DFT results

Formula, Space group, Method, Result, observed
Y3CuSiS7, P63, DFT (r2SCAN), mass per unit volume 4.01 g/cc; decomposition energy ΔEd (compound minus competing phases) -30 meV atom⁻¹; cohesive energy per atom 5.24 eV per atom, "density = 4.069 g/cm³ (hexagonal, X-ray density)"
Ru4Ta3O14, P42/mnm, DFT (r2SCAN), mass per unit volume 8.36 g/cc; cohesive energy per atom 6.29 eV per atom; density of states at the Fermi level 0.427 per eV per atom, -